W2MoS6O3 (Cmmm) by DFT-PBE (remark: doubtful: the cell and its end members may not have kept one structure) → energy of mixing from W2MoO9 and W2MoS9 in the Cmmm structure -3.572 meV/atom
W2MoS8O (Cmmm) by DFT-PBE (remark: doubtful: the cell and its end members may not have kept one structure) → energy of mixing from W2MoO9 and W2MoS9 in the Cmmm structure 178.9 meV/atom